DFT results

compound & symmetry & functional & result \\
\hline
CaCu5-type NdIr5 & - & r2SCAN meta-GGA & nearest neighbours (Ir–Ir) 2.64 Å; nearest neighbours (Nd–Ir) 3.07 Å \\
Nb2Ni3Ir3 & Pmmm & r2SCAN meta-GGA & states at Fermi level with spin-orbit coupling 0.43 per eV per atom; cohesive energy with spin-orbit coupling 6.15 eV/atom \\
CaIrZnSn & C2/m & r2SCAN meta-GGA & interband ε2 (3 eV) 9.6; interband ε2 (5 eV) 6.2 \\
NaCrU2O8 & Cmmm & HSE06 hybrid DFT & calculated band gap 3.04 eV \\